Simulation summary

At the r2SCAN+rVV10 level, a shorted capacitor of wurtzite Al0.67Sc0.33N (0001) between Ti-ended TiN(111) electrodes (8 cation planes thick, ordered alloy with zigzag chains of the rarer cation, rock-salt TiN strained to fit the film, single domain, with Ga in place of all the outermost cations at its top interface, polarized toward the top interface, at the interface that the polarization points toward) (remark: not checked against measurements; the electrode is strained by up to 5.6%; an interface reacted; the film reconstructed here) shows an areal density of contacts from the film's N to the electrode's Ti of 32.6 per nm², a shortest length of contacts from the film's N to the electrode's Ti of 2.07 Å, a mean length of contacts from the film's N to the electrode's Ti of 2.07 Å, an areal density of contacts from the film's Ga to the electrode's Ti of 25.3 per nm², a shortest length of contacts from the film's Ga to the electrode's Ti of 2.58 Å and a mean length of contacts from the film's Ga to the electrode's Ti of 2.85 Å.